GAM gives a neutral Sb vacancy (VSb) (next to 1 Co and 3 Fe) in Ti2FeCoSb2 (R3m) (24-atom supercell, elemental reference states) (remark: doubtful: it includes the strain energy of another functional's geometry) a defect formation energy of 3.9 eV.
r2SCAN meta-GGA predicts that a Bi substitutional on Sb (BiSb) in ordered LaAs0.5Sb0.5 (R-3m) (on 1 of 7 sublattice sites) has a substitution energy of 0.5 eV.
HSE06 hybrid DFT predicts that a Cd4ZnS4Se(11-20) slab (R3m) (d_slab = 8.2 Å) has a computed band gap of 2.7 eV.
DFT (PBEsol) gives a C substitutional on S (CS) in Y8BTe4S3 (R-3m) (on 1 of 6 sublattice sites) a density of states within about 0.4 eV of the Fermi level of 0.333 states/eV per atom.
r2SCAN meta-GGA predicts that a neutral Al vacancy (VAl) (site 6 of 8) in Al8PAs5Sb2 (Pm) (64-site supercell) has a mean outward shift of the defect site's first shell of neighbours of -0.269 Å and a largest shift of a host atom of 0.662 Å.
MACE-MPA-0 (machine-learned potential) predicts that Ge substituting for Ga (site 2 of 3) in Ga6AlSb7 (Imm2) (1 in 12) has a substitution energy of 0.8 eV.
r2SCAN+SOC gives a La4Au2Ag3(11-20) slab (P-3m1) (d_slab = 10.2 Å) a work function of 3.0 eV.
HSE06 hybrid DFT predicts that a neutral Te vacancy (site 3 of 3) in WMoSeTe3 (Pmm2) (24-atom cell) has a computed widest gap near the Fermi level of 0.649 eV and a computed gap between filled and empty levels of 0.649 eV.